- the reactant complex of the gas-phase reaction Al(CH3CH(CH3)O)(CH3)2 + HOSiH2OSiH2OH → Al(OSiH2OSiH2OH)(CH3CH(CH3)O)(CH3) + CH4, singlet; second reactant: a molecular model of a pair of neighbouring silanols; surface modeled: silica: ωB97X-D3(BJ) Al-C distance (bond that the reaction breaks) 1.96 Å, Al-C Mayer bond order (bond that the reaction breaks) 1.09, H-O distance (bond that the reaction breaks) 0.98 Å, H-O Mayer bond order (bond that the reaction breaks) 0.89, Al-O distance (bond that the reaction forms) 1.87 Å, Al-O Mayer bond order (bond that the reaction forms) 0.58
- reactant complex of the gas-phase ligand exchange Ru(C2H5)Cp(CO)2 + AlCl3 → Ru(C2H5)Cl(CO)2 + AlCpCl2, spin-zero state: ωB97X-D3(BJ) Al-C distance (bond that the reaction forms) 4.18 Å, Al-C Mayer bond order (bond that the reaction forms) 0.00
- transition state of the gas-phase ligand exchange Al(CH3CH(CH3)O)(CH3)2 + Si2H6 → AlH(CH3CH(CH3)O)(CH3) + CH3SiH2SiH3, reaction path with spin multiplicity 1: ωB97X-D3(BJ) Al-C distance (breaking bond) 2.08 Å, Al-C Mayer bond order (breaking bond) 0.63, Si-H distance (breaking bond) 1.70 Å, Si-H Mayer bond order (breaking bond) 0.43, Al-H distance (forming bond) 1.66 Å, Al-H Mayer bond order (forming bond) 0.47
- gaseous [AlMe2(OH)]2: PBE0-D3(BJ) Al-C distance (centre to ligand) 1.954 Å, Al-O distance (centre to ligand) 1.864 Å, intrinsic atomic orbital charge on the central Al 1.25 e, Bader charge on the central Al 2.41 e, distance between the two central atoms 2.822 Å
- reactant complex of the gas-phase ligand exchange Mo(CH2CHCH2)Cp(CO)2 + AlH3 → MoH(CH2CHCH2)(CO)2 + AlH2Cp, spin-zero state: ωB97X-D3(BJ) Al-C distance (bond that the reaction forms) 4.00 Å, Al-C Mayer bond order (bond that the reaction forms) 0.00
- gaseous AlMe2, name: dimethylaluminium: ωB97X-D3(BJ) Al-C distance (center to ligand) 1.971 Å, C-Al-C angle 117 degrees
- gaseous AlMe(OH)⁻, singlet, anion of: hydroxo(methyl)aluminium: ωB97X-D3(BJ) Al-C distance 2.037 Å, Al-O distance 1.793 Å, C-Al-O angle 99 degrees
- pre-reaction complex of the gas-phase protolysis Al(CH3)2Cl + HCOOH → Al(HCOO)(CH3)Cl + CH4, spin-zero state: ωB97X-D3(BJ) Al-C distance (bond that the reaction breaks) 1.95 Å, Al-C Mayer bond order (bond that the reaction breaks) 1.08, H-O distance (bond that the reaction breaks) 1.01 Å, H-O Mayer bond order (bond that the reaction breaks) 0.83, Al-O distance (bond that the reaction forms) 1.94 Å, Al-O Mayer bond order (bond that the reaction forms) 0.50
- pre-reactive complex for Al(CH3)3 + B(OH)(OSiH3)2 → Al(OB(OSiH3)2)(CH3)2 + CH4 (gas phase), singlet; second reactant: a molecular model of boron's hydroxyl; surface modeled: silica: ωB97X-D3(BJ) Al-C distance (bond that the reaction breaks) 1.99 Å, Al-C Mayer bond order (bond that the reaction breaks) 1.00, H-O distance (bond that the reaction breaks) 0.97 Å, H-O Mayer bond order (bond that the reaction breaks) 0.85, Al-O distance (bond that the reaction forms) 3.38 Å, Al-O Mayer bond order (bond that the reaction forms) 0.00
- the transition state of the gas-phase reaction Al(CH3)3 + Si(OCH3)(OSiH3)3 → Al(CH3O)(CH3)2 + Si(CH3)(OSiH3)3, singlet path; second reactant: a molecular model of a methoxy group; surface modeled: silica: ωB97X-D3(BJ) Al-C distance (breaking bond) 2.18 Å, Al-C Mayer bond order (breaking bond) 0.43, Si-O distance (breaking bond) 1.83 Å, Si-O Mayer bond order (breaking bond) 0.66, Al-O distance (forming bond) 1.81 Å, Al-O Mayer bond order (forming bond) 0.68
- pre-reaction complex of the gas-phase ligand exchange In(CH3)3 + Al(CH3)2Cl → In(CH3)2Cl + Al(CH3)3, spin-zero state: ωB97X-D3(BJ) Al-C distance (bond that the reaction forms) 2.08 Å, Al-C Mayer bond order (bond that the reaction forms) 0.71
- gaseous Al(CF3)Cl2: PBE0-D3(BJ) Al-C distance (centre to ligand) 2.014 Å, Al-Cl distance (centre to ligand) 2.067 Å, intrinsic atomic orbital charge on the central Al 1.03 e, Bader charge on the central Al 2.36 e
- gas-phase ligand exchange Al(CH3CH(CH3)O)(CH3)2 + AlH3 → AlH(CH3CH(CH3)O)(CH3) + AlH2(CH3): ωB97X-D3(BJ) Al-C distance (reacting bond in the first reactant) 1.95 Å, Al-C Mayer bond order (reacting bond in the first reactant) 1.08, Hirshfeld charge on the Al in the first reactant 0.61 e, Al-H distance (reacting bond in the second reactant) 1.59 Å, Al-H Mayer bond order (reacting bond in the second reactant) 0.95, Hirshfeld charge on the Al in the second reactant 0.49 e
- intermediate of the gas-phase ligand exchange IrCp(CO)2 + AlCl3 → IrCl(CO)2 + AlCpCl2, singlet state, old and new bonds both present: ωB97X-D3(BJ) Al-C distance (bond that the reaction forms) 2.03 Å, Al-C Mayer bond order (bond that the reaction forms) 0.95
- product complex of the gas-phase ligand exchange IrCp(CO)2 + Al(CH3)3 → Ir(CH3)(CO)2 + Al(CH3)2Cp, spin-zero state: ωB97X-D3(BJ) Al-C distance (bond that the reaction forms) 2.33 Å, Al-C Mayer bond order (bond that the reaction forms) 0.70
- the reactant complex of the gas-phase ligand exchange Ir(EtCp)(chd) + Al(CH3)3 → Ir(CH3)(chd) + Al(EtCp)(CH3)2, singlet; chd: 1,3-cyclohexadiene: ωB97X-D3(BJ) Al-C distance (bond that the reaction forms) 2.99 Å, Al-C Mayer bond order (bond that the reaction forms) 0.12